* H2 adsorbed on Rh(111) precovered with 2.5 (Cp) per nm², 1.57 nm² cell: RPBE//rev-vdW-DF2 (remark: the same calculation in rev-vdW-DF2 missed its lab check on clean surfaces; an adsorbed state may be short-lived; it may split as it lands; the clean surface's cell may differ in width) change in E_ads with respect to the pristine surface (positive = less strongly bound) 0.34 eV